Simulation summary

Ca2ZrS4 [Pbam] was studied in r²SCAN, where its stiffness coefficient c11 equals 105 GPa, its stiffness coefficient c12 equals 49.6 GPa, its stiffness coefficient c13 equals 35.6 GPa, its stiffness coefficient c22 equals 78.2 GPa, its stiffness coefficient c23 equals 45.3 GPa and its stiffness coefficient c33 equals 125 GPa.
Within r²SCAN, cubic Ba2RuIrGa6 [Fm-3m] is found to have a barium 5d density of states at the Fermi energy per eV per barium atom of 0.61, a ruthenium 4d density of states at the Fermi energy per eV per ruthenium atom of 0.63, an iridium 5d density of states at the Fermi energy per eV per iridium atom of 0.43, a gallium 4s density of states at the Fermi energy per eV per gallium atom of 0.004 and a gallium 4p density of states at the Fermi energy per eV per gallium atom of 0.16.
tetragonal Mg4ZrZn5 [P4/mmm] was studied in r²SCAN, where its energy width ΔE of the hyperbolic window equals 0.00 eV and its average interband contribution to Im(ε) in the 800–2500 nm range equals 70.
Within r²SCAN+U+rVV10, monoclinic GaTiI4 [C2/m] is found to have an EFG tensor eigenvalue V_zz for Ga of 0.91 ×10²¹ V/m², a Ga-site field-gradient asymmetry parameter of 0.84, an absolute value of the nuclear quadrupole coupling constant of gallium of 3.75 MHz, a highest nuclear quadrupole resonance frequency of gallium of 2.08 MHz, an EFG tensor eigenvalue V_zz for Ti of 4.36 ×10²¹ V/m² and a Ti-site field-gradient asymmetry parameter of 0.09.
Within r²SCAN+U, monoclinic CaFe3F9 [P2_1/m] is found to have a stiffness coefficient c11 of 107 GPa, a stiffness coefficient c12 of 38.1 GPa, a stiffness coefficient c13 of 65.2 GPa, a stiffness coefficient c22 of 146 GPa, a stiffness coefficient c23 of 32.4 GPa and a stiffness coefficient c33 of 112 GPa.
rhombohedral Sc3Co7Ga2 [R-3m] was studied in r²SCAN, where its product of resistivity and electron mean free path along the least favourable axis equals 26.2 ×10⁻¹⁶ Ω m².
Within r²SCAN, orthorhombic BaIn [Pmma] is found to have an average interband contribution to Im(ε) in the 800–2500 nm range of 21.
tetragonal AgPbRhF6 [P4_2nm] was studied in r²SCAN, where its average Bader volume per Ag atom equals 20.4 Å3, its average Bader volume per Pb atom equals 22.5 Å3, its average Bader volume per Rh atom equals 12.3 Å3 and its average Bader volume per F atom equals 15.2 Å3.